crystal & system & method & remark & result \\
\hline
In_Si–H complex near the Si(001)/SiO$_{2}$ interface & 3.6 angstroms inside the silicon from interface 1 & r2SCAN & one site in one model; shallow levels aren't counted & stable charge across the gap of Si 0.00 e \\
interfacial Re in the Mo(110)/Si$_{3}$N$_{4}$(0001) coincidence interface (beta polymorph of Si$_{3}$N$_{4}$) & solute coverage 1 atom per 1.05 nm², 15:2 coincidence cell, 19.5° rotation, Si$_{3}$N$_{4}$ strained 3.6% and 1.5% & PBEsol & the same calculation in r2SCAN missed its lab check; an idealized interface, with no sites tried inside the Si3N4; the fracture surfaces are metastable; includes a transfer of charge that parted faces wouldn't have & Rice-Wang change in the work of separation per solute atom (negative if embrittling) (solute on the Si3N4 fracture surface) 1.48 eV \\
β-silicon carbide & (H$_{\mathrm{i}}$ + V$_{\mathrm{C}}$) complex, ground-state configuration in each charge state & HSE06 & not checked against measurements & relaxation volume (charge 0) 1.2 Å³; slope of the formation energy with tensile biaxial strain in the (001) plane (charge 0, minimum over orientations) -97 meV/%; slope of the formation energy with tensile biaxial strain in the (001) plane (charge 0, maximum over orientations) 123 meV/%; slope of the formation energy with tensile strain under uniaxial stress along [110] (charge 0, minimum over orientations) -51 meV/%; slope of the formation energy with tensile strain under uniaxial stress along [110] (charge 0, maximum over orientations) 155 meV/% \\
In-doped 4H-SiC (P6₃mc, 3.0×10²¹ cm⁻³, 6.25% of C sites substituted) & neutral impurity under periodic boundary conditions, hexagonal-layer site surrounded by 4 Si, site-symmetry group 3m, cell held at the undoped r2SCAN lattice, without spin-orbit coupling & HSE06 on r2SCAN geometries & not checked against measurements; another form is close in energy, and other methods may prefer it; one dopant per cell can't show mixed charge states & number of free carriers per dopant in the host's bands 0.00 \\
SiMe3Cl adsorbed on hydroxylated monoclinic HfO2(001), with 7.6 bridging OH per nm² & molecularly adsorbed at 0.95 per nm² & RPA@PBEsol//r2SCAN+rVV10 & not checked against measurements; at best metastable, as a reacted form is lower in r2SCAN+rVV10 & adsorption energy (negative if bound) -0.47 eV \\
amorphous In-Ga-Zn oxide (In:Ga:Zn = 5:1:6) & O atom (bonded to 4 In at 2.07 to 2.42 Å), defect-free, quenched sample 3 & HSE06 on r2SCAN geometries & such values missed their lab check; a learned potential made the glass & quadrupole coupling C_Q of ¹⁷O 2.43 MHz \\
amorphous In-Ga-Zn oxide (In:Ga:Zn = 1:2:1) & O atom (bonded to 1 In, 1 Ga and 1 Zn; 3.49 Å from the defect) at interstitial H (charge -1; as a hydroxyl; nearest metals Ga at 2.5 Å, Ga at 2.6 Å, Zn at 2.6 Å, In at 2.8 Å and Ga at 2.8 Å) & HSE06 on r2SCAN geometries & such values missed their lab check; a learned potential made the glass; it may ionize in a larger cell; metals trap two of the electrons, and in HSE06 such forms are almost never as stable as charge +1 & quadrupole coupling C_Q of ¹⁷O 5.52 MHz \\
the reaction Ta(HBr)(NH2)Br4* → Ta(NH2)Br4* + HBr* on N-terminated ε-TaN(10-11) & - & optB88-vdW//rev-vdW-DF2 & the same calculation in rev-vdW-DF2 missed its lab check; only an estimate, as no saddle converged; a reactant or product has no intact minimum; further bonds break past the saddle; the top lies below the separated reactants or products & activation barrier from the adsorbed reactant -0.01 eV \\